Simulation summary

According to r²SCAN+rVV10, K3Dy2TmSe6 [#12] has a dNN(Tm–Se) of 2.84 Å, a dNN(Dy–Se) of 2.87 Å and a dNN(K–Se) of 3.25 Å.